Q: What does GGA-PBE give for Mg$_{2}$ZnO$_{3}$ (space group C2/m)?
A: The min. internuclear distance is 2.110 Å.

Task: estimate the GGA-PBEsol result for CoCu (space group C2/m).
Answer: heat of formation 0.14 eV per atom

Q: What does GGA-PBE give for a (110) slab of ordered In$_{0.2}$Al$_{0.8}$ (space group I4/mmm) (t$_{film}$ = 6.3 Å)?
A: The theoretical band gap is 0.00 eV.

Task: estimate the LDA result for a neutral N vacancy in Nb$_{2}$CN (space group P$\bar{3}$m1) (biaxially strained by +2% in the (0001) plane, supercell of 36 atoms, pure-element chemical potentials) (remark: doubtful: it includes the strain energy of another functional's geometry).
Answer: defect formation energy 2.33 eV

Q: What does GGA-PBEsol give for a (0001) slab of ilmenite-type LiNbO$_{3}$ (space group R$\bar{3}$) (t$_{film}$ = 4.7 Å)?
A: The CBM depth below vacuum is 2.55 eV.
As measured, LiNbO3 (R3c) has an electron affinity of 1.5 eV.

Task: estimate the GGA-PBE result for YLuO$_{3}$ (space group P3m1).
Answer: atomic volume 13.4 Å^3/atom

Q: What does PBE+D3(BJ) give for a neutral Ti vacancy (site 1 of 2) in LiTi3Se6 (space group P-3m1) (30-atom cell)?
A: The mean outward NN displacement Δr around the defect is -0.065 Å and the maximum atomic displacement in the host lattice is 0.167 Å.

Task: estimate the WC result for a (010) slab of PdAuSn$_{8}$ (space group C222) (t$_{film}$ = 17.6 Å) (remark: doubtful: it includes the strain energy of another functional's geometry).
Answer: specific surface energy 0.49 J/m²